| Compound | Symmetry | Case | Method | Remark | Result |
|---|---|---|---|---|---|
| Ta3SiN2 (10-10) | P6_3/mmc, #194 | - | r2SCAN | - | surface energy per unit area 1.40 J m-2 |
| AgHg2GaSe4 | Cm | - | HSE06 | - | calculated minimum direct energy gap 0.43 eV |
| GaAl7N8 | Cm | - | r2SCAN | - | crystal density 3.65 g/cm3; formation energy with respect to competing phases 3 meV/atom; cohesive energy E_c 5.65 eV per atom |
| Rb2GeF6 | P6_3mc, #186 | - | r²SCAN+rVV10 | - | crystal density 4.21 g/cm3; formation energy with respect to competing phases -64 meV/atom; cohesive energy E_c 4.28 eV per atom |
| Fe4LuB (21-31) | P6/mmm, #191 | - | r2SCAN | - | surface energy per unit area 2.49 J m-2 |
| TiScSb | P4/nmm, #129 | - | r²SCAN+rVV10 | - | magnetic moment 0.00 μB per atom |
| ZnMg2Te3 | Cc, #9 | - | AMSET without the carriers' screening of phonons (r²SCAN's bands fitted to HSE06's, with spin-orbit coupling) | - | ratio of POP to total scattering rate for holes in the pristine crystal at T = 600 K 93 %; AMSET p-type PF_best/PF_worst at 600 K and the optimal doping for the best axis 1.0; maximum p-type power factor along the best axis at 600 K from AMSET 10.0 μW/(cm K²); AMSET electrical conductivity at 600 K for a hole concentration of 10¹⁹ cm⁻³ 19 S/cm; AMSET carrier mobility at a p-type doping level of 10¹⁹ cm⁻³ and T = 600 K 12 cm²/Vs |
| BeY2O4 | Pnma, #62 | - | r2SCAN | - | formation enthalpy -3.59 eV per atom |
| Zr3As | P4_2/n, #86 | - | r2SCAN | - | magnetic moment 0.00 μB per atom |
| Ir3NiSi2 | P2_1/m, #11 | - | r2SCAN | - | lowest Grüneisen coefficient of Brillouin-zone-centre vibrations with frequencies exceeding 50 cm⁻¹ 1.15; mode Grüneisen parameter γ_i for the highest zone-centre optical mode 1.47; pressure coefficient of the highest zone-center phonon frequency 2.07 cm⁻¹ per GPa; highest Γ-point phonon frequency without LO–TO splitting 381 cm⁻¹; pressure slope dν/dP of the highest-wavenumber Raman band 1.83 cm⁻¹ per GPa; bulk modulus B under hydrostatic conditions 272 GPa |
| RhB | P63/mmc | - | r2SCAN | - | mean atomic volume 10.1 Å³/atom |
| TmIn(BO3)2 | R-3 | - | HSE06 | 4f levels left out | calculated VBM–CBM gap 5.77 eV |
| AsSe2 | C2, #5 | - | AMSET without the carriers' screening of phonons (r²SCAN's bands fitted to HSE06's, with spin-orbit coupling) | - | electron mobility at 600 K (AMSET) 12 cm²/Vs; peak n-type thermoelectric power factor S²σ at 600 K from AMSET 15.0 μW/(cm K²); AMSET thermopower at n = 10¹⁹ cm⁻³ and T = 600 K -465 μV/K; peak n-type ZT at 600 K with an assumed lattice thermal conductivity 0.65; AMSET-calculated n-type mobility at 600 K along the axis with the second-highest mobility 12 cm²/Vs; polar optical phonon scattering rate of electrons in the pure crystal at 600 K 118.8 per ps |
| GaCu2Ca2 | Immm, #71 | - | r2SCAN | - | crystal density 4.50 g/cm3; formation energy with respect to competing phases -7 meV/atom; cohesive energy E_c 3.26 eV per atom; total density of states (TDOS) at E_F 0.42 per eV per atom |
| β-Mg3As2 | - | - | Boltzmann equation in r²SCAN | - | wave-like tunneling fraction of the lattice thermal conductivity at 300 K from the Boltzmann transport equation with r2SCAN 10.61 %; κ_L,max/κ_L,min at 300 K (r2SCAN, BTE) 1.13; κ_lat along the lowest-conductivity axis (T = 300 K, BTE, r²SCAN) 1.89 W/(m K); mean ratio of phonon line width to phonon frequency at 300 K (DFT-BTE, r2SCAN) 4.69 %; isotropic average of the lattice thermal conductivity tensor at 300 K (Boltzmann transport, r2SCAN meta-GGA) 1.97 W/(m K); r2SCAN orientationally averaged lattice thermal conductivity κ_lat for 20 nm grains at 300 K 1.26 W/(m K) |
| SnGeSe2 | Pm | (110) surface | r²SCAN+rVV10 | - | surface energy per unit area 0.29 J m-2 |